{"formula": "YMnCoGe2", "sg": "I-4m2", "xc": "PET-OMat-S (machine-learned potential)", "remark": "without LO-TO splitting", "highest zone-center phonon [cm-1]": 282}
{"formula": "rhombohedral In5N2P2Sb", "sg": "R3m, No. 160", "xc": "mBEEF", "remark": "doubtful: it includes the strain energy of another functional's geometry", "formation energy [eV/atom]": 0.08}
{"formula": "orthorhombic Au5Mn2Si", "sg": "Pbam, No. 55", "xc": "DFT-PBEsol", "formation energy [eV/atom]": 0.03}
{"formula": "monoclinic Pt4VNb3Si4", "sg": "Pm, No. 6", "xc": "DFT-PBEsol", "magnetic moment [μB/atom]": 0.06}
{"formula": "monoclinic AuCl3", "sg": "P2_1/c, No. 14", "case": "at 4 GPa", "xc": "r2SCAN+D3(BJ)", "longest distance from Au to its first shell of neighbours [Å]": 2.342, "change in volume [%]": -15.48}
{"formula": "orthorhombic Mg2STe", "sg": "Pmc2_1, No. 26", "xc": "DFT (r2SCAN)", "volume [Å³/atom]": 27.6}
{"formula": "trigonal In3CuAg4", "sg": "P3m1, No. 156", "xc": "DFT-PBEsol", "calculated band gap [eV]": 0.00}
{"formula": "tetragonal W2Ta3", "sg": "I4/mmm, No. 139", "xc": "PET-MAD-S 1.6 (machine-learned potential)", "shear modulus (Hill average) [GPa]": 56.48, "Young's modulus (Hill average) [GPa]": 152.7, "elastic constant C11 [GPa]": 232.9, "elastic constant C12 [GPa]": 140.4, "elastic constant C13 [GPa]": 142.7, "elastic constant C33 [GPa]": 228.6, "experiment": "Ta0.6W0.4 (alloy, Im-3m): Young's modulus 290 GPa (polycrystal, powder metallurgy, read from smoothed curve)"}
{"formula": "monoclinic BiSn3Ni4", "sg": "Cm, No. 8", "xc": "SevenNet-0 (machine-learned potential)", "formation energy [eV/atom]": -0.20}
{"formula": "orthorhombic Hg2Cd4SeSTe4", "sg": "C222, No. 21", "case": "+1% biaxial strain in the (001) plane, other dimensions held", "xc": "hybrid DFT (HSE06)", "calculated smallest direct gap [eV]": 0.696, "energy relative to the unstrained cell [meV/atom]": 1.554, "mean in-plane stress, positive in tension [GPa]": 0.909}
{"formula": "orthorhombic RhMnZr2", "sg": "Cmmm, No. 65", "xc": "WC", "remark": "doubtful: it includes the strain energy of another functional's geometry", "formation energy [eV/atom]": -0.47}
{"formula": "rhombohedral GaB4P5", "sg": "R3m, No. 160", "case": "-1.5% biaxial strain in the (0001) plane", "xc": "AM05", "calculated band gap [eV]": 0.00}
{"formula": "rhombohedral NiIn2Co5", "sg": "R3m, No. 160", "case": "+2% biaxial strain in the (10-10) plane, other dimensions held", "xc": "DFT-PBEsol", "mean distance to the nearest neighbour [Å]": 2.513, "shortest distance from Co to its first shell of neighbours [Å]": 2.420, "longest distance from Co to its first shell of neighbours [Å]": 2.797}
{"formula": "hexagonal Te2Se", "sg": "P6_3mc, No. 186", "case": "+1.5% uniaxial strain along [0001]", "xc": "r2SCAN+D3(BJ)", "electron effective mass [m_e]": 0.12}
{"formula": "C3Se8", "sg": "P-1", "case": "at 1.5 GPa", "xc": "HSE06+D3(BJ)", "calculated band gap [eV]": 1.62}
{"formula": "monoclinic Al5NiWTi", "sg": "P2, No. 3", "case": "+3% uniaxial strain along [010], other dimensions held", "xc": "DFT (r2SCAN)", "mean distance to the nearest neighbour [Å]": 2.640, "shortest distance from Ni to its first shell of neighbours [Å]": 2.639, "longest distance from Ni to its first shell of neighbours [Å]": 2.907}